Calculated properties

[r²SCAN+rVV10] initially bare ZrN(100), after adsorbing 14.3 H per nm², 0.84 nm² cell (remark: a rebuilt layer, which a real surface needn't reach; from a provisional projection): average H–Zr ICOHP of added H bonded to 2 Zr = -2.09 eV, mean hydrogen–zirconium bond order (ICOBI) for added hydrogen bound to 2 Zr = 0.39